Relaxed structures from a DFT study of the aqueous equilibrium [Ge(OH)5]⁻ + C2H6O2 ⇌ [Ge(C2H4O2)(OH)3]⁻ + 2 H2O; ligand, in any protonation state: ethylene glycol

They can include metastable forms and fragments. Learned potentials proposed many of the starting structures.

A dissolved species (2 C, 1 Ge, 7 H and 5 O atoms, charge -1, singlet), relaxed in B3LYP-D4 in a continuum of water:
15
pbc="F F F"
Ge 0.072 0.987 0.186
O 1.229 -0.524 0.338
C 0.714 -1.614 -0.398
C -0.811 -1.57 -0.278
O -1.218 -0.21 -0.382
H 1.107 -2.566 -0.003
H 1.006 -1.54 -1.466
H -1.292 -2.159 -1.076
H -1.128 -1.981 0.699
O -1.126 2.405 -0.059
O 1.207 1.833 -0.968
O 0.339 1.324 1.961
H 2.001 1.286 -1.062
H -0.109 2.152 2.192
H -1.99 2.177 0.315

A dissolved species (2 C, 1 Ge, 9 H and 6 O atoms, charge -1, singlet), relaxed in B3LYP-D4 in a continuum of water:
18
pbc="F F F"
Ge -0.645 1.172 0.078
O 0.022 -2.338 -0.771
C 1.323 -1.999 -0.299
C 1.328 -0.913 0.77
O 1.053 0.383 0.272
H 1.969 -1.682 -1.141
H 1.759 -2.917 0.129
H 2.34 -0.898 1.217
H 0.624 -1.196 1.573
O -1.138 0.619 1.745
O 0.208 2.749 -0.264
O -2.318 2.044 -0.072
O -1 0.089 -1.368
H -2.03 0.951 1.929
H 1.164 2.589 -0.238
H -2.323 2.645 -0.831
H -0.416 -1.508 -1.08
H -1.921 0.21 -1.648

A dissolved species (2 C, 1 Ge, 7 H and 5 O atoms, charge -1, singlet), relaxed in B3LYP-D4 in a continuum of water:
15
pbc="F F F"
Ge -1.455 0.258 0.139
O -0.268 -0.859 -0.634
C 1.098 -0.949 -0.213
C 1.929 0.289 -0.527
O 1.697 1.391 0.34
H 1.534 -1.803 -0.756
H 1.158 -1.171 0.869
H 2.992 0.015 -0.425
H 1.759 0.575 -1.583
O -0.92 1.875 0.276
O -2.902 0.105 -0.919
O -1.823 -0.595 1.691
H 0.73 1.655 0.295
H -3.284 -0.787 -0.883
H -2.245 0.001 2.331

A dissolved species (2 C, 1 Ge, 7 H and 5 O atoms, charge -1, singlet), relaxed in B3LYP-D4 in a continuum of water:
15
pbc="F F F"
Ge 0.933 0.147 -0.1
O -0.244 -0.968 0.904
C -1.556 -0.867 0.392
C -1.775 0.591 -0.026
O -0.579 1.061 -0.635
H -1.686 -1.532 -0.487
H -2.293 -1.166 1.157
H -2.611 0.678 -0.74
H -2.008 1.21 0.861
O 1.945 0.432 1.397
O 1.917 1.419 -1.058
O 1.464 -1.277 -1.117
H 1.577 -0.093 2.125
H 2.859 1.331 -0.855
H 2.057 -0.967 -1.819

A dissolved species with 12 outer waters (2 C, 1 Ge, 31 H and 17 O atoms, charge -1, singlet), relaxed in B3LYP-D4 in a continuum of water:
51
pbc="F F F"
Ge -0.26 -0.455 -0.753
O 0.758 -1.817 0.077
C 0.704 -3.012 -0.682
C -0.715 -3.126 -1.235
O -1.124 -1.82 -1.641
H 0.949 -3.876 -0.044
H 1.435 -2.974 -1.513
H -0.756 -3.804 -2.102
H -1.405 -3.499 -0.457
O -1.452 0.788 -1.524
O 1.148 0.309 -1.615
O -0.646 0.202 0.912
H 2.021 -0.113 -1.407
H -1.133 1.051 0.851
H -1.224 0.951 -2.458
O -1.798 2.757 0.286
H -1.008 3.315 0.343
H -1.672 2.222 -0.537
O 1.577 2.933 -0.978
H 1.379 2.011 -1.28
H 0.79 3.447 -1.212
O -4.043 0.269 -1.002
H -4.545 1.095 -0.952
H -3.11 0.532 -1.225
O 0.106 1.126 -4.023
H 0.662 0.851 -3.257
H 0.315 2.062 -4.156
O -3.256 -1.055 1.363
H -3.634 -0.606 0.576
H -2.338 -0.726 1.384
O 1.583 1.884 1.581
H 1.612 2.417 0.752
H 0.867 1.235 1.412
O 1.875 -1.974 2.506
H 1.228 -1.476 3.054
H 1.455 -1.957 1.605
O 3.612 -0.68 -0.992
H 4.307 -0.17 -1.435
H 3.682 -0.433 -0.031
O 1.103 2.039 4.271
H 1.301 2.181 3.316
H 0.48 2.743 4.508
O -0.172 -0.4 3.623
H 0.231 0.44 3.936
H -0.408 -0.219 2.687
O 3.62 -0.007 1.651
H 3.081 -0.745 2.03
H 2.982 0.744 1.631
O -3.539 -1.77 -2.93
H -2.644 -1.806 -2.517
H -3.982 -1.081 -2.398
